r2SCAN+D4 predicts that ThPo2Te3 (Cmcm) has a modulus of rigidity (G) of 8 GPa and a Young's modulus of 20 GPa.
r2SCAN meta-GGA predicts that Ca2HfO4 (Pbam) has a modulus of rigidity (G) of 76 GPa and a Young's modulus of 192 GPa.
r2SCAN meta-GGA gives Gd2Y2O4TeCl2 (I4/mmm) a modulus of rigidity (G) of 40 GPa and a Young's modulus of 104 GPa.
r2SCAN meta-GGA gives Zr₃N₂ (#62) a modulus of rigidity (G) of 102 GPa and a Young's modulus of 260 GPa.